DFT results

| Crystal | Case | Functional | Remark | Result |
|---|---|---|---|---|
| [Fe(CN)6]³⁻ anion in water | octahedral, doublet, ligand bound by 6 C; ligand, in any protonation state: cyanide | B3LYP-D4/C-PCM with no outer waters | a species' energy may be somewhat high, as it was relaxed in another filling of its open shell | interatomic distance from Fe to the ligand's C donor atom 1.961 Å |
| aqueous-phase [Fe(CN)2(H2O)4]+ | octahedral, sextet, ligand bound by 2 C; ligand, in any protonation state: cyanide | B3LYP-D4/C-PCM with no outer waters | - | interatomic distance from Fe to the ligand's C donor atom 2.099 Å; shortest iron–water bond length 2.075 Å; d_max(Fe–OH2) 2.125 Å |